Simulation summary

formula; symmetry; functional; result
Ba2Sr3CaS6; C2/m; r2SCAN+rVV10; "electron effective mass along [101] 0.42 m0; electron effective mass along the b axis 0.43 m0; effective mass of electrons at an angle of 2° to [10−1] 0.47 m0"
LiAg(BF4)2; P-3m1; r2SCAN; "mn* parallel to the (001) plane 0.77 m0; electron effective mass me* along the c direction 1.2 m0"
ordered SrTe0.5S0.5; P63/mmc; r2SCAN+rVV10; "mn* parallel to the (001) plane 0.44 m0; electron effective mass me* along the c direction 0.59 m0"
lithium zirconium selenide (Li2ZrSe3); C2/m; r2SCAN; "electron effective mass along the b axis 0.43 m0; effective mass of electrons at an angle of 6° to [101] 0.49 m0; effective mass of electrons at an angle of 6° to [10−1] 1.5 m0"
CmP5; P21/m; r2SCAN; "effective mass of electrons at an angle of 11° to [101] 0.50 m0; effective mass of electrons at an angle of 7° to [10−1] 0.73 m0; electron effective mass along the b axis 1.1 m0"
C5H12CuN2O4; P-1; r2SCAN+rVV10; effective mass of electrons at an angle of 2° to [1−1−1] 21 m0
C9H7ClF3NO4S; P-1; r2SCAN+rVV10; "me* (17° from [100]) 1.9 m0; effective mass of electrons (17° from the normal to the a–c plane) 5.4 m0; electron mass 4° off the ab-plane normal 32 m0"
Sr4AsNTe; Cmcm; r2SCAN+rVV10; "effective electron mass in the a direction 0.27 m0; electron effective mass me* along the c direction 0.27 m0; electron effective mass along the b axis 0.86 m0"
strontium copper vanadium oxide (SrCuV2O7); Pnma; r2SCAN; "electron effective mass along the b axis 4.0 m0; electron effective mass me* along the c direction 9.5 m0"
NH4ZnBr3; P1; r2SCAN+rVV10; "effective mass of electrons at an angle of 19° to the crystallographic c axis 0.38 m0; effective mass of electrons at an angle of 12° to [110] 0.41 m0; effective mass of electrons at an angle of 30° to [1−10] 0.42 m0"
BaFe2O(BO3)2; R32; r2SCAN+U; mn* parallel to the (001) plane 20 m0
indium chromium vanadium oxide (In2CrVO6); R3; r2SCAN+U; "mn* parallel to the (001) plane 1.2 m0; electron effective mass me* along the c direction 2.4 m0"
radium gold fluoride (RaAuF6); P-1; r2SCAN; "effective mass of electrons at an angle of 4° to [110] 16 m0; effective mass of electrons at an angle of 9° to [1−11] 30 m0"
strontium tungsten oxide (Sr3W2O9); C2/c; r2SCAN; "mn* at 2° to the bc-plane normal 1.1 m0; electron effective mass along the b axis 1.4 m0; effective mass of electrons at an angle of 2° to the crystallographic c axis 1.8 m0"
CeAgTeS; R-3m; r2SCAN+rVV10; "mn* parallel to the (001) plane 4.6 m0; electron effective mass me* along the c direction 23 m0"
CeCuOTe; P21/m; r2SCAN; "electron effective mass along the b axis 0.87 m0; effective electron mass in the a direction 0.90 m0; electron effective mass me* along the c direction 32 m0"
Ba2(O2)F2; P21/c; r2SCAN; "effective mass of electrons at an angle of 2° to [101] 0.85 m0; electron effective mass along the b axis 1.0 m0; effective mass of electrons at an angle of 4° to [10−1] 2.1 m0"
yttrium palladium telluride (Y2PdTe3); Pnma; r2SCAN+rVV10; "electron effective mass me* along the c direction 0.48 m0; electron effective mass along the b axis 0.72 m0; effective electron mass in the a direction 0.81 m0"
calcium silver fluoride (CaAg2F4); Cmmm; r2SCAN; "electron effective mass me* along the c direction 0.52 m0; electron effective mass along the b axis 0.52 m0; effective electron mass in the a direction 0.55 m0"
strontium palladium oxide (Sr2PdO4); Pbam; r2SCAN; "electron effective mass me* along the c direction 1.4 m0; effective electron mass in the a direction 3.3 m0; electron effective mass along the b axis 9.3 m0"
rubidium calcium thulium bromide (RbCaTmBr6); P-31c; r2SCAN+rVV10; "mn* parallel to the (001) plane 4.2 m0; electron effective mass me* along the c direction 8.8 m0"
scandium indium chloride (ScInCl6); C2; r2SCAN+rVV10; "electron effective mass along the b axis 2.1 m0; me* (3° from [100]) 2.1 m0; electron mass 3° off the ab-plane normal 18 m0"
NH4Zr2(PO4)3; R3c; r2SCAN; "mn* parallel to the (001) plane 7.3 m0; electron effective mass me* along the c direction 3.8 m0"
Sr2InAlTe5; Cmc21; r2SCAN+rVV10; "electron effective mass me* along the c direction 0.46 m0; effective electron mass in the a direction 0.94 m0; electron effective mass along the b axis 1.8 m0"
lanthanum scandium gallium oxide (La2ScGaO6); P21/c; r2SCAN; "electron effective mass along the b axis 3.2 m0; effective mass of electrons at an angle of 7° to the crystallographic c axis 4.5 m0; mn* at 7° to the bc-plane normal 11 m0"
C6H14N4; C2/c; r2SCAN+rVV10; "effective mass of electrons at an angle of 10° to the crystallographic c axis 2.5 m0; electron effective mass along the b axis 7.5 m0; mn* at 10° to the bc-plane normal 8.5 m0"
C9H9NO3S; P-1; r2SCAN+rVV10; "me* (5° from [100]) 2.1 m0; electron mass 16° off the ab-plane normal 23 m0"
sodium thallium yttrium chloride (Na2TlYCl6); R-3; r2SCAN+rVV10; "mn* parallel to the (001) plane 1.6 m0; electron effective mass me* along the c direction 1.4 m0"
KIrH2Cl8; P-1; r2SCAN+rVV10; "effective electron mass along a direction 2° from [010] 2.3 m0; effective mass of electrons at an angle of 20° to [10−1] 40 m0"
C5H9N2O8Sm; C2221; r2SCAN+rVV10; "electron effective mass me* along the c direction 3.2 m0; effective electron mass in the a direction 7.2 m0"
rubidium thallium tantalum bromide (RbTl2TaBr8); P2/m; r2SCAN+rVV10; "effective mass of electrons at an angle of 11° to the crystallographic c axis 1.4 m0; mn* at 11° to the bc-plane normal 2.0 m0; electron effective mass along the b axis 7.0 m0"
Cs2K2NaReO6; C2/m; r2SCAN; "effective mass of electrons at an angle of 3° to [101] 0.70 m0; electron effective mass along the b axis 2.0 m0; electron effective mass along [10−1] 3.6 m0"